{"formula": "substitutional Bi on the Nb site in amorphous Ni60Nb40", "case": "averaged over the different sites", "xc": "PBEsol on r²SCAN geometries", "remark": "the same calculation in r2SCAN missed its lab check; a learned potential made the glass; only 1 site gave a value; sites were chosen for an easy hop of the host's atom", "E_a(vacancy hop) − E_a(Nb self-hop), from barrier difference minus vacancy binding [eV]": -0.57}